Relaxed structures from a DFT study of interstitial C near the interface of Si4O5N2 on Si(001)

They can include metastable forms and reference structures, such as a clean host or a free molecule. Learned potentials proposed many of the starting structures, and made any amorphous part.

A periodic cell (CH12N44O108Si308), relaxed in HSE06:
473
Lattice="11.5491 11.5491 0 -11.5491 11.5491 0 -0.5436 -0.5228 28.8671" pbc="T T T"
O -0.351 7.48 0.137
O -0.632 18.825 0.161
O -11.17 11.332 0.33
O -8.254 11.3 0.344
O 0.365 11.473 0.322
O 3.241 11.328 0.382
Si 10.288 11.409 0.521
Si -1.271 11.492 0.523
Si -2.206 3.828 0.568
O 5.243 5.989 0.594
Si 4.286 7.312 0.595
Si 1.379 8.176 0.59
Si -6.615 11.245 0.64
Si 4.884 11.21 0.65
Si -2.244 15.396 0.579
O 5.141 17.576 0.618
Si 2.229 3.528 0.658
Si -6.973 7.54 0.681
Si 2.213 15.154 0.665
C 2.551 6.882 0.754
Si -6.339 14.831 0.836
Si 5.195 14.831 0.856
Si -1.941 7.533 1.036
Si -2.071 18.984 1.004
Si 2.277 19.151 1.043
Si -9.713 11.334 1.139
Si 1.791 11.461 1.179
Si 9.575 13.335 1.833
Si 2.038 5.554 1.906
O 5.085 7.995 1.868
O -5.983 8.073 1.859
Si -2.009 13.371 1.853
Si 9.512 9.566 1.964
Si -1.998 9.656 2.005
Si -6.022 16.78 2.049
Si 1.819 17.095 2.044
Si -6.07 13 2.144
Si 5.47 12.981 2.138
Si 5.499 16.793 2.053
Si -2.057 5.546 2.192
Si -9.704 13.354 2.234
Si -2.142 17.065 2.242
Si 5.365 9.557 2.257
Si -6.037 9.663 2.307
Si 1.837 13.466 2.271
Si 1.583 9.561 2.447
Si 1.793 20.969 2.402
Si 0.01 5.627 3.337
Si 7.51 9.581 3.325
Si -3.984 13.271 3.286
Si 7.576 13.257 3.255
Si -0.18 1.872 3.417
Si -4.088 5.627 3.378
Si -3.958 9.655 3.403
Si -0.206 13.447 3.441
Si -4.125 17.139 3.434
Si -0.125 17.122 3.443
Si 3.721 5.526 3.54
Si 3.674 17.106 3.523
Si -0.245 21.013 3.52
Si -7.854 13.257 3.639
Si 3.696 13.27 3.649
Si 3.552 9.524 3.719
Si -0.335 9.561 3.666
Si -7.881 9.557 3.756
Si -4.04 7.608 4.706
Si 7.485 7.595 4.711
Si 7.525 15.208 4.704
Si -0.121 3.763 4.806
Si -0.194 7.511 4.811
Si 7.535 11.432 4.766
Si -3.978 11.487 4.837
Si 11.347 11.459 4.785
Si -4.051 15.193 4.756
Si -0.201 19.061 4.822
Si 3.671 7.492 4.874
Si -0.239 11.538 4.88
Si -7.83 15.209 4.934
Si 3.71 15.232 4.929
Si -0.173 15.28 4.888
Si 3.696 19.057 4.888
Si 3.579 11.42 5.034
Si -7.918 11.44 5.064
Si -2.099 3.724 6.12
Si -2.138 7.531 6.14
Si -2.152 19.087 6.139
Si 1.756 3.689 6.232
Si 1.725 7.535 6.198
Si -5.904 7.554 6.184
Si 5.618 7.56 6.179
Si -5.904 11.424 6.232
Si 5.619 11.408 6.186
Si 9.438 11.429 6.157
Si -5.899 15.211 6.237
Si 1.753 15.239 6.249
Si 5.668 15.234 6.2
Si -2.14 15.259 6.184
Si 1.73 19.087 6.193
Si -9.897 11.436 6.256
Si -2.119 11.482 6.254
Si 1.646 11.454 6.29
Si -2.132 5.627 7.536
Si -2.106 9.482 7.516
Si 1.702 9.478 7.544
Si 5.61 9.483 7.545
Si 9.438 9.485 7.505
Si 9.45 13.346 7.524
Si -2.141 17.19 7.549
Si 1.707 21.028 7.538
Si 1.715 1.785 7.608
Si -5.898 5.628 7.551
Si 1.737 5.628 7.582
Si -5.929 9.479 7.555
Si -5.924 13.311 7.61
Si 1.722 13.347 7.637
Si 5.622 13.31 7.558
Si -2.12 13.372 7.617
Si -5.914 17.18 7.551
Si 1.741 17.184 7.585
Si -0.201 1.776 8.939
Si -4.015 5.631 8.945
Si -0.202 5.63 8.925
Si 3.69 5.637 8.917
Si -7.9 9.499 8.869
Si -4.01 9.49 8.914
Si -0.195 9.488 8.91
Si 3.647 9.501 8.869
Si 7.533 9.496 8.902
Si -7.879 13.305 8.92
Si 3.689 13.312 8.916
Si 7.535 13.312 8.909
Si -4.029 17.189 8.95
Si -0.201 17.187 8.928
Si 3.699 17.187 8.914
Si -0.197 21.039 8.898
Si -4.031 13.32 8.977
Si -0.191 13.338 8.975
Si -0.179 -0.157 10.304
Si -4.032 3.677 10.259
Si -0.185 3.691 10.283
Si -7.89 7.601 10.251
Si -4.018 7.582 10.279
Si -0.178 7.587 10.271
Si 3.656 7.602 10.252
Si 7.525 7.592 10.277
Si -7.891 11.384 10.282
Si -4.025 11.388 10.329
Si -0.176 11.391 10.317
Si 3.663 11.389 10.278
Si 7.527 11.4 10.304
Si -7.872 15.23 10.259
Si -4.042 15.248 10.289
Si 3.687 15.232 10.258
Si -0.179 15.256 10.302
Si -0.179 19.143 10.27
Si -2.119 3.643 11.605
Si 1.762 3.659 11.627
Si -2.088 7.609 11.626
Si 1.744 7.563 11.649
Si -5.967 7.664 11.604
Si 5.578 7.669 11.605
Si -5.963 15.243 11.633
Si -2.119 15.203 11.619
Si 1.772 15.214 11.633
Si 5.6 15.237 11.62
Si 1.745 19.114 11.647
Si -2.092 19.163 11.623
Si -9.79 11.382 11.68
Si -5.986 11.391 11.663
Si -2.093 11.396 11.688
Si 1.767 11.384 11.683
Si 5.571 11.397 11.652
Si 9.453 11.398 11.674
Si -2.07 5.613 12.83
Si -6.009 5.697 12.836
Si 5.533 5.704 12.841
Si -2.069 17.172 12.838
Si -2.107 1.764 13.048
Si 1.753 5.589 12.953
Si -5.987 13.313 13.014
Si 5.566 13.313 13.009
Si 1.758 17.144 12.957
Si 1.746 1.758 13.053
Si -9.749 9.465 13.074
Si -5.935 9.525 13.108
Si -2.101 9.494 13.075
Si 1.803 9.465 13.074
Si 5.617 9.532 13.104
Si 9.445 9.499 13.069
Si -2.107 13.317 13.053
Si 1.747 13.31 13.055
Si -4.034 5.778 14.028
Si -4.037 17.33 14.03
Si -0.215 5.441 14.238
Si -0.211 16.995 14.241
Si 3.692 5.676 14.299
Si 3.699 17.225 14.297
Si -0.185 1.712 14.432
Si -0.151 9.42 14.394
Si -4.07 13.28 14.376
Si -0.184 13.263 14.434
Si 7.481 13.278 14.373
Si -7.876 13.362 14.43
Si 3.676 13.366 14.427
Si -0.154 20.971 14.392
Si -7.838 9.458 14.52
Si 3.714 9.461 14.518
Si -3.995 9.626 14.511
Si 7.555 9.628 14.511
Si -4.22 3.865 15.274
Si -4.22 15.417 15.276
Si -0.124 7.362 15.523
Si -0.122 18.915 15.525
Si -4.018 7.544 15.578
Si 7.532 7.546 15.579
Si 3.61 3.812 15.734
Si 3.608 15.362 15.734
Si -0.267 3.619 15.822
Si -11.736 11.317 15.801
Si -0.186 11.317 15.8
Si -7.817 11.448 15.81
Si 3.734 11.453 15.806
Si -0.266 15.17 15.824
Si -7.805 7.469 15.863
Si 3.743 7.47 15.861
Si -3.932 11.539 16.051
Si 7.618 11.541 16.052
Si -2.485 3.863 16.738
Si -2.484 15.414 16.74
Si -2.065 7.078 16.767
Si -5.927 15.994 16.788
Si 5.621 15.995 16.784
Si -2.063 18.628 16.768
Si -5.76 6.795 16.945
Si 5.788 6.795 16.943
Si 1.695 6.874 16.911
Si 1.695 18.425 16.915
Si 1.703 4.37 17.05
Si -9.803 11.738 17.013
Si 1.747 11.745 17.008
H -9.823 13.237 17.004
H 1.726 13.245 16.995
Si 1.702 15.922 17.053
Si -5.975 11.508 17.309
Si 5.573 11.514 17.308
N -2.263 5.427 17.413
N -2.259 16.978 17.414
Si -1.874 11.511 17.466
Si 9.677 11.512 17.469
O -3.254 2.755 17.756
O -3.254 14.305 17.755
O 1.392 7.834 18.216
O -6.186 10.117 18.213
O 5.357 10.121 18.207
O 1.396 19.382 18.224
O -5.51 15.493 18.331
O 6.039 15.497 18.328
N -1.796 7.635 18.405
O -2.091 10.234 18.444
O 9.465 10.233 18.445
N -5.906 12.894 18.418
N 5.642 12.898 18.42
N -1.791 19.187 18.404
O -1.308 1.111 18.532
O 1.983 3.707 18.535
O -5.25 6.972 18.502
O 6.296 6.976 18.498
O -1.308 12.664 18.522
O 1.984 15.263 18.54
Si -4.65 14.14 18.59
Si 6.898 14.145 18.59
Si -1.855 6.012 18.945
Si -1.853 17.565 18.948
Si 1.846 11.505 19.343
Si -2.168 8.942 19.413
Si -9.701 11.498 19.35
Si -2.166 20.491 19.412
O -0.422 5.453 19.453
O -0.423 17.008 19.465
O -8.125 8.67 19.568
O 3.42 8.675 19.563
Si -7.117 9.944 19.556
Si 4.428 9.949 19.552
N -7.987 11.448 19.608
N 3.558 11.453 19.608
Si 1.814 8.375 19.671
Si 1.818 19.921 19.68
Si -7.009 12.872 19.784
Si 4.536 12.876 19.786
N 1.048 1.489 19.938
Si -4.406 7.064 19.885
N 1.045 13.042 19.935
Si -4.408 18.62 19.882
Si -0.676 1.315 20.032
Si 1.925 3.04 20.015
N -3.747 8.666 20.025
N 7.8 8.673 20.015
N -10.354 9.989 20.041
N 1.19 9.993 20.026
Si -0.68 12.872 20.023
Si 1.923 14.594 20.02
N -3.06 5.928 20.133
O -4.137 13.841 20.086
O 7.406 13.858 20.09
N -3.061 17.488 20.131
N -8.067 14.07 20.564
N 3.481 14.076 20.57
O 1.358 7.106 20.665
O -1.168 9.033 20.739
O 1.36 18.656 20.675
O -1.169 20.578 20.741
Si 0.448 5.706 20.801
O -6.135 9.706 20.817
O 5.413 9.713 20.809
O 7.557 11.245 20.826
Si 0.445 17.26 20.816
O -1.399 2.481 20.904
H -5.4 6.837 20.938
H 6.142 6.846 20.93
O -3.99 11.233 20.854
O -0.938 11.54 20.887
O 10.624 11.536 20.905
O -1.398 14.038 20.898
O 1.332 4.303 20.951
O 1.324 15.852 20.96
Si -4.535 9.73 21.091
Si 7.014 9.743 21.078
Si -0.092 10.198 21.155
Si -4.5 12.731 21.231
Si 7.046 12.736 21.225
Si -0.09 21.735 21.172
N -6.18 12.713 21.329
N 5.367 12.716 21.329
Si -2.523 5.642 21.734
Si -2.531 17.208 21.737
N -0.788 5.869 22.023
N -0.794 17.431 22.035
H -8.645 12.062 22.077
H 2.904 12.076 22.087
Si -7.668 13.154 22.065
Si 3.887 13.162 22.072
O -2.891 4.153 22.237
O -2.908 15.712 22.213
Si -2.291 2.659 22.269
Si -2.293 14.225 22.26
O -3.561 13.221 22.449
O 7.982 13.215 22.448
O -3.437 6.67 22.59
O -4.244 9.236 22.62
O 7.31 9.262 22.609
O 0.559 10.395 22.639
O -3.457 18.245 22.57
O -11 10.354 22.664
Si -4.308 7.79 23.347
Si 7.223 7.815 23.335
O -5.887 7.387 23.418
O 5.636 7.439 23.387
O -1.389 2.409 23.575
O -7.586 13.575 23.638
O 3.986 13.581 23.646
O -1.385 13.998 23.569
H 1.396 4.921 23.663
Si -0.569 6.194 23.703
H 1.282 16.314 23.729
Si -0.59 17.716 23.727
O -0.775 7.795 23.972
Si 1.018 10.907 24.133
O -0.758 19.297 24.082
Si -10.537 10.872 24.158
N 0.882 5.508 24.305
O 3.23 8.058 24.337
H -4.449 15.904 24.341
N 0.857 17.012 24.322
H -4.43 4.375 24.43
O -8.292 8.047 24.377
O -9.038 11.482 24.36
O 2.509 11.519 24.361
O -1.851 5.576 24.505
O -1.906 17.09 24.457
O 0.039 0.517 24.629
O 0.042 12.096 24.606
Si -6.81 7.49 24.743
Si 4.704 7.48 24.709
Si -7.962 12.579 24.909
Si 3.6 12.592 24.922
Si -1.061 13.217 24.941
N -3.736 19.289 24.942
Si -1.075 1.63 24.95
N -3.695 7.746 24.956
N 0.884 9.482 25.071
N 0.891 21.013 25.123
N -4.428 16.483 25.166
N -4.377 4.951 25.257
O 4.607 5.978 25.347
Si -0.648 8.78 25.255
Si -3.168 17.63 25.322
Si -3.12 6.101 25.361
O -1.758 9.93 25.443
O -6.638 11.802 25.43
O 4.896 11.778 25.448
Si -0.638 20.296 25.358
O -6.876 6.029 25.472
Si 2.195 8.499 25.526
O 9.784 9.893 25.473
Si -9.342 8.481 25.558
O 9.192 12.435 25.608
O -2.337 12.477 25.609
N 5.348 8.542 25.901
N -6.15 8.618 25.859
O -0.555 2.743 25.989
Si 1.397 5.55 25.957
N -4.274 10.555 26.041
O -0.529 14.313 25.99
Si 1.353 17.088 25.976
Si -4.475 8.838 26.063
Si 7.027 8.795 26.081
N 7.243 10.516 26.068
O -8.505 13.494 26.122
O 3.081 13.525 26.136
O 1.83 7.083 26.238
Si -5.806 16.669 26.158
O 1.813 18.613 26.237
Si -5.745 5.152 26.267
Si -2.649 11.03 26.257
Si 8.877 10.989 26.269
O 2.505 4.45 26.363
O 2.498 16.025 26.402
O -0.654 7.881 26.591
O 2.946 9.415 26.606
O -8.581 9.364 26.664
Si 5.885 11.41 26.698
Si -5.625 11.464 26.668
O -0.653 19.444 26.725
N -6.434 15.203 26.796
N 5.138 15.23 26.848
N -2.675 17.694 26.945
N 0.034 5.229 26.971
N -2.611 6.168 27
Si -8.128 14.821 27.012
Si 3.433 14.854 27.031
N 0.005 16.789 27.01
Si 4.379 9.027 27.228
Si -7.092 9.098 27.199
Si -0.366 3.589 27.34
Si -1.004 6.51 27.349
O -5.063 12.838 27.311
O 6.424 12.792 27.355
Si -0.388 15.151 27.357
O -5.255 17.577 27.396
Si -1.087 18.046 27.427
O -5.153 6.028 27.524
O -4.049 8.398 27.577
O 7.449 8.351 27.59
N -6.453 10.536 27.902
N 5.05 10.467 27.921
O -2.34 11.028 27.853
O 9.208 11.011 27.859
Si -5.46 14.295 27.94
Si -3.827 6.836 27.995
Si 6.086 14.265 27.971
Si -3.922 18.312 27.955
O 0.75 2.826 28.2
O -7.167 7.886 28.245
O 0.741 14.399 28.218
O -1.627 3.61 28.319
O 4.105 7.837 28.27
H 0.953 8.547 28.293
O -1.65 15.111 28.331
O -4.083 3.372 28.493
O -4.106 14.987 28.486
H 1.218 18.845 28.55
N -8.332 14.5 28.721
N 3.206 14.556 28.744

A periodic cell (CH12N44O108Si308, charge -1, net moment 1 μB), relaxed in HSE06:
473
Lattice="11.5491 11.5491 0 -11.5491 11.5491 0 -0.5436 -0.5228 28.8671" pbc="T T T"
O -0.609 7.28 0.135
O -0.643 18.817 0.173
O 0.381 11.321 0.351
O 3.298 11.284 0.369
Si -2.108 3.795 0.543
O -8.333 11.241 0.528
Si -1.26 11.4 0.543
O 5.179 6.028 0.576
O -11.148 11.201 0.591
Si 10.305 11.375 0.617
Si -2.281 15.358 0.563
O 5.156 17.574 0.634
Si -6.988 7.526 0.7
Si 4.536 7.508 0.674
Si -6.669 11.248 0.688
Si 4.941 11.24 0.661
Si -9.749 12.086 0.701
Si -6.592 14.867 0.681
Si 2.214 15.071 0.674
Si 5.219 14.848 0.853
Si -2.036 7.422 0.999
Si -2.089 18.965 1.008
Si 2.241 7.362 1.085
Si 2.261 19.105 1.061
Si 1.837 11.271 1.159
C 1.744 3.652 1.564
O 5.522 8.065 1.846
Si -2.016 13.324 1.834
O -6.02 8.07 1.888
Si 9.584 13.324 1.872
Si -1.993 9.548 1.985
Si 9.52 9.534 2.008
Si -6.176 16.735 2.01
Si -6.177 13.084 2.083
Si 5.472 16.789 2.079
Si 1.792 17.033 2.051
Si -2.124 5.485 2.217
Si 5.482 13.009 2.154
Si 1.833 13.323 2.245
Si -2.2 17.032 2.23
Si 1.738 5.325 2.251
Si 5.512 9.642 2.316
Si -6.026 9.661 2.326
Si 1.804 9.295 2.37
Si 1.738 2.067 2.455
Si 1.805 20.88 2.467
Si -4.045 13.281 3.23
Si 7.583 13.256 3.281
Si -4.125 5.583 3.41
Si -3.936 9.63 3.405
Si 7.588 9.615 3.425
Si -0.209 13.397 3.419
Si -4.219 17.105 3.395
Si -0.167 17.087 3.433
Si -0.209 9.428 3.538
Si 3.64 17.108 3.533
Si -0.233 20.994 3.545
Si -0.27 1.804 3.561
Si -0.196 5.579 3.552
Si 3.646 5.583 3.584
Si 3.689 13.269 3.647
Si -7.882 13.278 3.688
Si 3.659 9.54 3.752
Si -7.87 9.584 3.77
Si -4.049 7.588 4.716
Si 7.467 7.563 4.71
Si -4.078 15.18 4.742
Si -0.196 11.436 4.786
Si -4.001 11.488 4.8
Si 7.569 11.462 4.835
Si 7.496 15.187 4.751
Si -0.207 19.026 4.822
Si -0.226 3.693 4.942
Si -0.23 7.513 4.894
Si 3.699 7.52 4.934
Si 11.321 11.399 4.868
Si -0.185 15.238 4.87
Si 3.687 15.23 4.933
Si 3.681 19.067 4.887
Si -7.837 15.238 4.966
Si 3.623 11.433 5.053
Si -7.915 11.452 5.092
Si -2.166 19.052 6.139
Si -2.172 3.692 6.227
Si -5.915 7.539 6.189
Si -2.175 7.541 6.189
Si 1.724 7.533 6.224
Si 5.639 7.552 6.225
Si -5.897 11.408 6.24
Si -2.099 11.443 6.178
Si 5.64 11.41 6.228
Si 9.436 11.404 6.245
Si -2.154 15.234 6.163
Si 1.733 15.225 6.246
Si 5.636 15.213 6.224
Si 1.72 19.074 6.196
Si 1.735 3.679 6.262
Si -9.893 11.422 6.286
Si 1.653 11.429 6.26
Si -5.905 15.212 6.255
Si 9.413 9.441 7.536
Si -2.135 9.494 7.528
Si -2.145 17.159 7.547
Si 1.711 1.775 7.632
Si -2.156 5.629 7.581
Si 1.733 5.621 7.603
Si -5.934 9.464 7.561
Si 1.699 9.477 7.553
Si 5.616 9.479 7.576
Si -5.927 13.299 7.613
Si -2.108 13.33 7.571
Si 1.713 13.322 7.619
Si 5.614 13.304 7.596
Si 9.428 13.32 7.605
Si -5.906 17.168 7.582
Si 1.734 17.171 7.586
Si 5.638 17.166 7.562
Si 1.7 21.01 7.552
Si -0.208 5.629 8.943
Si 3.688 5.628 8.933
Si -7.905 9.484 8.876
Si -4.027 9.49 8.931
Si -0.208 9.491 8.908
Si 3.641 9.495 8.881
Si 7.524 9.477 8.941
Si -7.878 13.292 8.931
Si 3.67 13.295 8.924
Si -0.208 17.174 8.927
Si 3.688 17.175 8.92
Si -0.207 21.023 8.908
Si -0.199 1.771 8.973
Si -4.038 5.628 8.974
Si -4.018 13.297 8.955
Si -0.198 13.322 8.958
Si 7.513 13.293 8.964
Si -4.021 17.172 8.967
Si -0.186 -0.171 10.317
Si -4.042 3.674 10.286
Si -0.185 3.691 10.303
Si -7.895 7.589 10.258
Si -4.03 7.582 10.295
Si -0.184 7.591 10.276
Si 3.651 7.596 10.262
Si 7.52 7.571 10.3
Si -7.896 11.371 10.288
Si -4.035 11.387 10.337
Si -0.183 11.387 10.317
Si 3.654 11.378 10.292
Si 7.514 11.38 10.341
Si -7.872 15.218 10.267
Si -4.032 15.222 10.282
Si -0.181 15.24 10.292
Si 3.678 15.219 10.262
Si -0.185 19.128 10.274
Si -2.122 3.642 11.62
Si 1.764 3.657 11.637
Si -2.093 7.608 11.631
Si -5.977 7.66 11.614
Si 5.57 7.659 11.617
Si -5.957 15.228 11.628
Si -2.114 15.191 11.616
Si 1.765 15.203 11.631
Si 5.588 15.229 11.633
Si 1.738 19.105 11.649
Si -2.092 19.156 11.634
Si 1.737 7.563 11.656
Si -9.794 11.372 11.685
Si -5.994 11.387 11.669
Si -2.098 11.392 11.688
Si 1.757 11.377 11.688
Si 5.556 11.384 11.674
Si 9.45 11.392 11.691
Si -2.072 5.615 12.836
Si -6.015 5.692 12.842
Si 5.529 5.691 12.838
Si -2.069 17.162 12.836
Si 1.752 5.589 12.96
Si -5.99 13.308 13.017
Si 5.558 13.306 13.021
Si 1.755 17.134 12.952
Si -2.111 1.762 13.056
Si 1.742 1.754 13.054
Si -9.757 9.457 13.075
Si -5.94 9.522 13.112
Si -2.102 9.492 13.075
Si 1.798 9.462 13.083
Si 5.61 9.521 13.12
Si 9.442 9.493 13.081
Si -2.105 13.311 13.053
Si 1.744 13.303 13.056
Si -4.037 5.777 14.03
Si -4.04 17.33 14.02
Si -0.218 5.444 14.241
Si -0.21 16.99 14.236
Si 3.693 5.671 14.301
Si 3.692 17.219 14.298
Si -0.188 1.715 14.431
Si -0.156 9.422 14.4
Si -4.068 13.279 14.371
Si -0.184 13.258 14.436
Si 7.477 13.275 14.38
Si -7.881 13.362 14.429
Si 3.669 13.361 14.434
Si -0.158 20.97 14.398
Si -7.846 9.452 14.515
Si 3.708 9.458 14.53
Si -3.994 9.622 14.505
Si 7.551 9.626 14.519
Si -4.224 3.864 15.274
Si -4.219 15.419 15.264
Si -0.126 7.365 15.526
Si -0.123 18.91 15.52
Si -4.018 7.544 15.577
Si 7.53 7.54 15.576
Si 3.606 3.809 15.737
Si 3.605 15.359 15.736
Si -0.273 3.622 15.82
Si -11.743 11.324 15.798
Si -0.184 11.318 15.808
Si -7.825 11.443 15.796
Si 3.732 11.451 15.816
Si -0.258 15.169 15.818
Si -7.811 7.466 15.857
Si 3.744 7.466 15.864
Si -3.92 11.534 16.035
Si 7.616 11.541 16.059
Si -2.49 3.866 16.738
Si -2.473 15.418 16.716
Si -2.066 7.081 16.769
Si -5.924 15.996 16.779
Si 5.617 15.998 16.78
Si -2.063 18.621 16.758
Si -5.766 6.798 16.934
Si 5.79 6.795 16.944
Si 1.694 6.88 16.911
Si 1.693 18.422 16.91
Si 1.693 4.379 17.04
Si -9.809 11.745 17
Si 1.747 11.746 17.018
H -9.821 13.245 16.993
H 1.724 13.245 17.006
Si 1.703 15.921 17.055
Si -5.967 11.503 17.266
Si 5.573 11.518 17.315
N -2.268 5.43 17.408
N -2.253 16.973 17.412
Si -1.87 11.514 17.473
Si 9.678 11.524 17.473
O -3.239 14.293 17.712
O -3.259 2.761 17.76
O 1.403 7.847 18.214
O -6.168 10.119 18.185
O 5.356 10.124 18.213
O 1.393 19.385 18.213
N -5.9 12.907 18.349
O -5.488 15.498 18.319
O 6.031 15.505 18.325
N -1.792 7.634 18.407
O -2.085 10.232 18.445
O 9.484 10.233 18.434
N 5.645 12.902 18.428
N -1.786 19.185 18.389
O -1.318 1.119 18.546
O 1.959 3.719 18.525
O -5.262 6.981 18.49
O 6.302 6.973 18.499
O -1.307 12.664 18.535
Si -4.634 14.136 18.547
O 1.985 15.263 18.541
Si 6.894 14.157 18.596
Si -1.864 6.01 18.944
Si -1.844 17.566 18.942
Si -9.705 11.504 19.331
O -0.431 5.449 19.448
Si -2.165 8.941 19.415
Si 1.848 11.508 19.353
Si -2.156 20.49 19.396
O -8.115 8.677 19.536
Si -7.11 9.954 19.521
N -7.985 11.456 19.549
O -0.412 17.015 19.462
O 3.424 8.679 19.579
Si 4.432 9.953 19.561
N 3.561 11.456 19.618
Si 1.816 8.38 19.675
Si -7.005 12.883 19.705
Si 1.83 19.927 19.664
Si 4.541 12.879 19.795
N 1.046 1.491 19.933
Si -4.418 7.066 19.875
N 1.049 13.047 19.943
Si -4.398 18.629 19.88
Si -0.677 1.313 20.045
Si 1.916 3.046 20.001
N -3.749 8.664 20.014
N 7.807 8.686 19.996
N -10.344 9.992 20.025
N 1.191 9.997 20.033
Si -0.677 12.876 20.036
O -4.105 13.826 20.032
Si 1.928 14.598 20.024
N -3.081 5.922 20.119
O 7.399 13.889 20.099
N -3.047 17.502 20.131
N -8.06 14.075 20.504
N 3.486 14.08 20.574
O 1.354 7.108 20.658
O -1.169 9.04 20.743
O 1.381 18.662 20.663
O -1.155 20.563 20.721
Si 0.434 5.715 20.799
O -6.134 9.725 20.787
O 5.429 9.723 20.812
O -3.965 11.233 20.826
O 7.564 11.273 20.787
Si 0.46 17.271 20.811
O -1.388 2.47 20.936
O 1.317 4.304 20.947
H -5.423 6.846 20.918
H 6.157 6.857 20.932
O -0.931 11.546 20.903
O 10.631 11.523 20.903
O -1.393 14.045 20.91
O 1.334 15.86 20.959
Si -4.535 9.74 21.07
Si 7.035 9.768 21.057
Si -0.089 10.2 21.168
N -6.167 12.704 21.232
Si -4.488 12.731 21.18
Si 7.053 12.755 21.225
Si -0.081 21.722 21.157
N 5.374 12.72 21.337
Si -2.55 5.653 21.728
Si -2.511 17.232 21.739
N -0.819 5.918 21.998
H -8.643 12.058 21.999
Si -7.646 13.131 21.978
N -0.771 17.452 22.033
H 2.911 12.082 22.093
Si 3.892 13.168 22.078
O -2.896 4.156 22.224
O -2.897 15.735 22.212
Si -2.285 2.667 22.299
Si -2.305 14.238 22.262
O -3.584 13.243 22.416
O 7.989 13.215 22.455
O -3.485 6.69 22.552
O -4.258 9.26 22.602
O 7.368 9.311 22.586
O -10.995 10.311 22.647
O 0.568 10.391 22.648
O -3.427 18.283 22.563
Si -4.34 7.814 23.329
Si 7.263 7.869 23.321
O -5.926 7.434 23.394
O 5.669 7.526 23.36
O -7.486 13.516 23.539
O -1.402 2.44 23.62
O -1.428 13.999 23.586
H 1.225 4.819 23.665
Si -0.611 6.243 23.68
O 3.988 13.589 23.65
H 1.292 16.306 23.741
Si -0.557 17.737 23.726
O -0.787 7.821 24.045
Si -10.523 10.862 24.125
Si 1.013 10.919 24.145
O -0.731 19.316 24.09
N 0.859 5.576 24.225
O 3.263 8.161 24.327
O -9.008 11.447 24.265
H -4.388 15.954 24.301
N 0.878 17.017 24.327
H -4.46 4.381 24.353
O -1.905 5.589 24.424
O -8.316 8.077 24.374
O 2.514 11.524 24.37
O -1.874 17.116 24.448
O 0.071 0.531 24.559
O 0.033 12.114 24.591
Si -6.836 7.508 24.73
Si 4.739 7.578 24.683
Si -7.931 12.546 24.801
N -3.733 7.761 24.93
Si 3.611 12.596 24.927
N -3.693 19.349 24.927
Si -0.995 1.663 24.982
Si -1.08 13.218 24.953
N 0.882 9.518 25.11
N -4.393 16.564 25.102
N 0.899 21.034 25.131
N -4.422 4.962 25.177
Si -3.157 6.105 25.316
O 4.656 6.079 25.32
Si -0.643 8.791 25.344
Si -3.13 17.687 25.3
O -6.922 6.023 25.406
O -6.661 11.772 25.432
O 4.929 11.811 25.45
Si -0.622 20.311 25.374
Si 2.216 8.554 25.526
O -1.772 9.933 25.476
O 9.81 9.914 25.501
Si -9.35 8.489 25.573
O -2.345 12.473 25.635
O 9.303 12.473 25.706
Si 1.364 5.614 25.871
N -6.18 8.616 25.871
N 5.397 8.649 25.859
O -8.52 13.575 25.876
O -0.387 2.761 25.98
O -0.53 14.316 25.99
Si 1.358 17.084 25.989
O 2.528 4.53 26.137
Si -4.499 8.835 26.066
Si 7.08 8.861 26.069
N -4.298 10.559 26.08
N 7.311 10.581 26.097
O 3.075 13.522 26.137
Si -5.762 16.733 26.096
Si -5.784 5.146 26.193
O 1.836 7.127 26.179
O 1.816 18.611 26.242
Si -2.667 11.026 26.29
Si 8.951 11.024 26.335
O 2.498 16.017 26.418
O 2.973 9.427 26.641
O -0.643 7.925 26.699
O -8.605 9.359 26.696
Si -5.665 11.46 26.694
Si 5.938 11.471 26.699
Si -8.082 14.896 26.732
N -6.386 15.244 26.652
O -0.627 19.451 26.737
N 5.138 15.23 26.834
N 0.047 5.289 26.933
N -2.649 6.165 26.931
N -2.659 17.728 26.928
Si 3.44 14.844 27.037
N 0.005 16.785 27.021
Si -7.113 9.091 27.223
Si 4.445 9.111 27.203
O 6.474 12.85 27.349
O -5.134 12.853 27.317
Si -0.168 3.616 27.358
O -5.217 6.025 27.443
Si -1.053 6.513 27.396
Si -0.406 15.146 27.366
O -5.233 17.593 27.377
Si -1.075 18.055 27.437
O -4.076 8.374 27.568
O 7.471 8.382 27.574
N -6.513 10.543 27.93
N 5.099 10.538 27.921
O -2.331 11.022 27.878
O 9.307 10.98 27.92
Si -5.543 14.325 27.914
Si -3.907 18.341 27.938
Si -3.881 6.791 27.953
Si 6.138 14.321 27.972
O 0.71 14.385 28.239
O -1.478 3.476 28.315
O -7.183 7.881 28.27
O 4.294 7.905 28.253
O -1.707 15.103 28.291
O -10.373 12.653 28.36
N -8.421 14.555 28.365
O -4.002 3.396 28.469
O -4.182 14.957 28.528
H 1.221 7.114 28.584
H 1.196 18.834 28.576
Si 1.459 2.71 28.714
N 3.212 14.526 28.745
